Simulation summary

an isolated pair of neutral Xe and Lu atoms (lowest electronic state found, classical scattering by the repulsive part of the potential, Xe striking Lu at rest, by laboratory energy) was studied in scalar-relativistic r²SCAN (remark: not checked against measurements), where its nuclear stopping cross section (at 175 eV) equals 512 eV Å², its nuclear stopping cross section (at 525 eV) equals 957 eV Å², its nuclear stopping cross section (at 1750 eV) equals 1780 eV Å² and its nuclear stopping cross section (at 5251 eV) equals 3010 eV Å².

the isolated neutral Na–Cs diatomic system (Cs → Na (at rest), vs. E_lab, classical scattering on the repulsive part of V(r), lowest state found) was studied in scalar-relativistic r²SCAN (remark: not checked against measurements), where its nuclear stopping cross section (at 678 eV) equals 677 eV Å², its nuclear stopping cross section (at 2034 eV) equals 1160 eV Å² and its nuclear stopping cross section (at 6781 eV) equals 1930 eV Å².

the isolated neutral I–Pt diatomic system (I → Pt (at rest), vs. E_lab, classical scattering on the repulsive part of V(r), lowest state found) was studied in scalar-relativistic r²SCAN (remark: not checked against measurements), where its nuclear stopping cross section (at 165 eV) equals 450 eV Å², its nuclear stopping cross section (at 495 eV) equals 908 eV Å², its nuclear stopping cross section (at 1651 eV) equals 1770 eV Å² and its nuclear stopping cross section (at 4952 eV) equals 2980 eV Å².

the isolated neutral In–Au diatomic system (Au → In (at rest), vs. E_lab, classical scattering on the repulsive part of V(r), lowest state found) was studied in scalar-relativistic r²SCAN (remark: not checked against measurements), where its nuclear stopping cross section (at 272 eV) equals 727 eV Å², its nuclear stopping cross section (at 815 eV) equals 1430 eV Å², its nuclear stopping cross section (at 2715 eV) equals 2750 eV Å² and its nuclear stopping cross section (at 8146 eV) equals 4640 eV Å².

Within scalar-relativistic r²SCAN, an isolated pair of neutral Mn and Zr atoms (lowest electronic state found, classical scattering by the repulsive part of the potential, Mn striking Zr at rest, by laboratory energy) (remark: not checked against measurements) is found to have a nuclear stopping cross section (at 160 eV) of 266 eV Å², a nuclear stopping cross section (at 481 eV) of 524 eV Å², a nuclear stopping cross section (at 1602 eV) of 1000 eV Å² and a nuclear stopping cross section (at 4807 eV) of 1550 eV Å².

the isolated neutral Fe–Cs diatomic system (Cs → Fe (at rest), vs. E_lab, classical scattering on the repulsive part of V(r), lowest state found) was studied in scalar-relativistic r²SCAN (remark: not checked against measurements), where its nuclear stopping cross section (at 338 eV) equals 614 eV Å², its nuclear stopping cross section (at 1014 eV) equals 1170 eV Å², its nuclear stopping cross section (at 3380 eV) equals 2140 eV Å² and its nuclear stopping cross section (at 10140 eV) equals 3390 eV Å².

the isolated neutral Nb–I diatomic system (Nb → I (at rest), vs. E_lab, classical scattering on the repulsive part of V(r), lowest state found) was studied in scalar-relativistic r²SCAN (remark: not checked against measurements), where its nuclear stopping cross section (at 173 eV) equals 484 eV Å², its nuclear stopping cross section (at 520 eV) equals 902 eV Å², its nuclear stopping cross section (at 1732 eV) equals 1620 eV Å² and its nuclear stopping cross section (at 5196 eV) equals 2620 eV Å².

an isolated pair of neutral Mg and Ca atoms (lowest electronic state found, classical scattering by the repulsive part of the potential, Mg striking Ca at rest, by laboratory energy) was studied in scalar-relativistic r²SCAN (remark: not checked against measurements), where its nuclear stopping cross section (at 161 eV) equals 244 eV Å², its nuclear stopping cross section (at 482 eV) equals 368 eV Å², its nuclear stopping cross section (at 1606 eV) equals 545 eV Å² and its nuclear stopping cross section (at 4819 eV) equals 691 eV Å².

an isolated pair of neutral As and Se atoms (lowest electronic state found, classical scattering by the repulsive part of the potential, As striking Se at rest, by laboratory energy) was studied in scalar-relativistic r²SCAN (remark: not checked against measurements), where its nuclear stopping cross section (at 195 eV) equals 395 eV Å², its nuclear stopping cross section (at 585 eV) equals 730 eV Å², its nuclear stopping cross section (at 1949 eV) equals 1350 eV Å² and its nuclear stopping cross section (at 5846 eV) equals 2110 eV Å².

the isolated neutral Ar–Nb diatomic system (Ar → Nb (at rest), vs. E_lab, classical scattering on the repulsive part of V(r), lowest state found) was studied in scalar-relativistic r²SCAN (remark: not checked against measurements), where its nuclear stopping cross section (at 143 eV) equals 251 eV Å², its nuclear stopping cross section (at 429 eV) equals 448 eV Å², its nuclear stopping cross section (at 1430 eV) equals 751 eV Å² and its nuclear stopping cross section (at 4290 eV) equals 1080 eV Å².

the isolated neutral H–Br diatomic system (Br → H (at rest), vs. E_lab, classical scattering on the repulsive part of V(r), lowest state found) was studied in scalar-relativistic r²SCAN (remark: not checked against measurements), where its nuclear stopping cross section (at 8027 eV) equals 182 eV Å², its nuclear stopping cross section (at 24081 eV) equals 240 eV Å², its nuclear stopping cross section (at 80270 eV) equals 278 eV Å² and its nuclear stopping cross section (at 240810 eV) equals 267 eV Å².

the isolated neutral Mo–Sn diatomic system (Mo → Sn (at rest), vs. E_lab, classical scattering on the repulsive part of V(r), lowest state found) was studied in scalar-relativistic r²SCAN (remark: not checked against measurements), where its nuclear stopping cross section (at 181 eV) equals 480 eV Å², its nuclear stopping cross section (at 542 eV) equals 900 eV Å², its nuclear stopping cross section (at 1808 eV) equals 1670 eV Å² and its nuclear stopping cross section (at 5425 eV) equals 2730 eV Å².

Within scalar-relativistic r²SCAN, an isolated pair of neutral Xe and Pb atoms (lowest electronic state found, classical scattering by the repulsive part of the potential, Xe striking Pb at rest, by laboratory energy) (remark: not checked against measurements) is found to have a nuclear stopping cross section (at 163 eV) of 503 eV Å², a nuclear stopping cross section (at 490 eV) of 962 eV Å², a nuclear stopping cross section (at 1634 eV) of 1850 eV Å² and a nuclear stopping cross section (at 4901 eV) of 3080 eV Å².

Within scalar-relativistic r²SCAN, the isolated neutral Co–Ru diatomic system (Co → Ru (at rest), vs. E_lab, classical scattering on the repulsive part of V(r), lowest state found) (remark: not checked against measurements) is found to have a nuclear stopping cross section (at 158 eV) of 269 eV Å², a nuclear stopping cross section (at 475 eV) of 525 eV Å², a nuclear stopping cross section (at 1583 eV) of 1010 eV Å² and a nuclear stopping cross section (at 4749 eV) of 1640 eV Å².

Within scalar-relativistic r²SCAN, an isolated pair of neutral Ru and Re atoms (lowest electronic state found, classical scattering by the repulsive part of the potential, Re striking Ru at rest, by laboratory energy) (remark: not checked against measurements) is found to have a nuclear stopping cross section (at 284 eV) of 612 eV Å², a nuclear stopping cross section (at 853 eV) of 1260 eV Å², a nuclear stopping cross section (at 2842 eV) of 2530 eV Å² and a nuclear stopping cross section (at 8527 eV) of 4300 eV Å².

the isolated neutral F–Br diatomic system (F → Br (at rest), vs. E_lab, classical scattering on the repulsive part of V(r), lowest state found) was studied in scalar-relativistic r²SCAN (remark: not checked against measurements), where its nuclear stopping cross section (at 124 eV) equals 100 eV Å², its nuclear stopping cross section (at 371 eV) equals 185 eV Å², its nuclear stopping cross section (at 1238 eV) equals 297 eV Å² and its nuclear stopping cross section (at 3713 eV) equals 400 eV Å².

the isolated neutral Y–Rh diatomic system (Rh → Y (at rest), vs. E_lab, classical scattering on the repulsive part of V(r), lowest state found) was studied in scalar-relativistic r²SCAN (remark: not checked against measurements), where its nuclear stopping cross section (at 216 eV) equals 477 eV Å², its nuclear stopping cross section (at 647 eV) equals 963 eV Å², its nuclear stopping cross section (at 2157 eV) equals 1870 eV Å² and its nuclear stopping cross section (at 6472 eV) equals 2940 eV Å².

the isolated neutral Be–C diatomic system (C → Be (at rest), vs. E_lab, classical scattering on the repulsive part of V(r), lowest state found) was studied in scalar-relativistic r²SCAN (remark: not checked against measurements), where its nuclear stopping cross section (at 233 eV) equals 103 eV Å², its nuclear stopping cross section (at 700 eV) equals 132 eV Å², its nuclear stopping cross section (at 2333 eV) equals 148 eV Å² and its nuclear stopping cross section (at 6998 eV) equals 125 eV Å².

an isolated pair of neutral Ne and Tc atoms (lowest electronic state found, classical scattering by the repulsive part of the potential, Ne striking Tc at rest, by laboratory energy) was studied in scalar-relativistic r²SCAN (remark: not checked against measurements), where its nuclear stopping cross section (at 121 eV) equals 107 eV Å², its nuclear stopping cross section (at 362 eV) equals 182 eV Å², its nuclear stopping cross section (at 1206 eV) equals 310 eV Å² and its nuclear stopping cross section (at 3618 eV) equals 434 eV Å².

Within scalar-relativistic r²SCAN, the isolated neutral Ca–Rb diatomic system (Rb → Ca (at rest), vs. E_lab, classical scattering on the repulsive part of V(r), lowest state found) (remark: not checked against measurements) is found to have a nuclear stopping cross section (at 313 eV) of 613 eV Å², a nuclear stopping cross section (at 940 eV) of 1050 eV Å², a nuclear stopping cross section (at 3133 eV) of 1690 eV Å² and a nuclear stopping cross section (at 9398 eV) of 2430 eV Å².

Within scalar-relativistic r²SCAN, the isolated neutral Ar–Fe diatomic system (Fe → Ar (at rest), vs. E_lab, classical scattering on the repulsive part of V(r), lowest state found) (remark: not checked against measurements) is found to have a nuclear stopping cross section (at 240 eV) of 362 eV Å², a nuclear stopping cross section (at 719 eV) of 632 eV Å², a nuclear stopping cross section (at 2398 eV) of 1110 eV Å² and a nuclear stopping cross section (at 7194 eV) of 1570 eV Å².

the isolated neutral Ti–Ir diatomic system (Ti → Ir (at rest), vs. E_lab, classical scattering on the repulsive part of V(r), lowest state found) was studied in scalar-relativistic r²SCAN (remark: not checked against measurements), where its nuclear stopping cross section (at 125 eV) equals 158 eV Å², its nuclear stopping cross section (at 375 eV) equals 315 eV Å², its nuclear stopping cross section (at 1249 eV) equals 609 eV Å² and its nuclear stopping cross section (at 3747 eV) equals 986 eV Å².

the isolated neutral Tc–Tl diatomic system (Tl → Tc (at rest), vs. E_lab, classical scattering on the repulsive part of V(r), lowest state found) was studied in scalar-relativistic r²SCAN (remark: not checked against measurements), where its nuclear stopping cross section (at 309 eV) equals 761 eV Å², its nuclear stopping cross section (at 926 eV) equals 1460 eV Å², its nuclear stopping cross section (at 3087 eV) equals 2810 eV Å² and its nuclear stopping cross section (at 9262 eV) equals 4740 eV Å².

Within scalar-relativistic r²SCAN, an isolated pair of neutral He and Ca atoms (lowest electronic state found, classical scattering by the repulsive part of the potential, He striking Ca at rest, by laboratory energy) (remark: not checked against measurements) is found to have a nuclear stopping cross section (at 110 eV) of 23.9 eV Å², a nuclear stopping cross section (at 330 eV) of 31.8 eV Å², a nuclear stopping cross section (at 1100 eV) of 37.6 eV Å² and a nuclear stopping cross section (at 3300 eV) of 33.7 eV Å².

Within scalar-relativistic r²SCAN, the isolated neutral Fe–W diatomic system (Fe → W (at rest), vs. E_lab, classical scattering on the repulsive part of V(r), lowest state found) (remark: not checked against measurements) is found to have a nuclear stopping cross section (at 130 eV) of 179 eV Å², a nuclear stopping cross section (at 391 eV) of 360 eV Å², a nuclear stopping cross section (at 1304 eV) of 712 eV Å² and a nuclear stopping cross section (at 3911 eV) of 1190 eV Å².

Within scalar-relativistic r²SCAN, the isolated neutral Cd–Re diatomic system (Cd → Re (at rest), vs. E_lab, classical scattering on the repulsive part of V(r), lowest state found) (remark: not checked against measurements) is found to have a nuclear stopping cross section (at 160 eV) of 408 eV Å², a nuclear stopping cross section (at 481 eV) of 787 eV Å², a nuclear stopping cross section (at 1604 eV) of 1530 eV Å² and a nuclear stopping cross section (at 4811 eV) of 2610 eV Å².

the isolated neutral Al–Re diatomic system (Al → Re (at rest), vs. E_lab, classical scattering on the repulsive part of V(r), lowest state found) was studied in scalar-relativistic r²SCAN (remark: not checked against measurements), where its nuclear stopping cross section (at 114 eV) equals 98.4 eV Å², its nuclear stopping cross section (at 343 eV) equals 179 eV Å², its nuclear stopping cross section (at 1145 eV) equals 308 eV Å² and its nuclear stopping cross section (at 3435 eV) equals 467 eV Å².

the isolated neutral F–Hf diatomic system (Hf → F (at rest), vs. E_lab, classical scattering on the repulsive part of V(r), lowest state found) was studied in scalar-relativistic r²SCAN (remark: not checked against measurements), where its nuclear stopping cross section (at 1040 eV) equals 522 eV Å², its nuclear stopping cross section (at 3119 eV) equals 973 eV Å², its nuclear stopping cross section (at 10395 eV) equals 1730 eV Å² and its nuclear stopping cross section (at 31185 eV) equals 2560 eV Å².

Within scalar-relativistic r²SCAN, the isolated neutral Li–F diatomic system (F → Li (at rest), vs. E_lab, classical scattering on the repulsive part of V(r), lowest state found) (remark: not checked against measurements) is found to have a nuclear stopping cross section (at 374 eV) of 141 eV Å², a nuclear stopping cross section (at 1121 eV) of 172 eV Å², a nuclear stopping cross section (at 3738 eV) of 197 eV Å² and a nuclear stopping cross section (at 11213 eV) of 177 eV Å².

Within scalar-relativistic r²SCAN, an isolated pair of neutral H and Cl atoms (lowest electronic state found, classical scattering by the repulsive part of the potential, H striking Cl at rest, by laboratory energy) (remark: not checked against measurements) is found to have a nuclear stopping cross section (at 103 eV) of 4.05 eV Å², a nuclear stopping cross section (at 309 eV) of 4.96 eV Å², a nuclear stopping cross section (at 1028 eV) of 4.61 eV Å² and a nuclear stopping cross section (at 3085 eV) of 3.59 eV Å².

the isolated neutral Se–Ba diatomic system (Se → Ba (at rest), vs. E_lab, classical scattering on the repulsive part of V(r), lowest state found) was studied in scalar-relativistic r²SCAN (remark: not checked against measurements), where its nuclear stopping cross section (at 158 eV) equals 398 eV Å², its nuclear stopping cross section (at 473 eV) equals 730 eV Å², its nuclear stopping cross section (at 1575 eV) equals 1310 eV Å² and its nuclear stopping cross section (at 4725 eV) equals 2060 eV Å².

an isolated pair of neutral Se and Br atoms (lowest electronic state found, classical scattering by the repulsive part of the potential, Br striking Se at rest, by laboratory energy) was studied in scalar-relativistic r²SCAN (remark: not checked against measurements), where its nuclear stopping cross section (at 201 eV) equals 438 eV Å², its nuclear stopping cross section (at 604 eV) equals 799 eV Å², its nuclear stopping cross section (at 2012 eV) equals 1440 eV Å² and its nuclear stopping cross section (at 6035 eV) equals 2260 eV Å².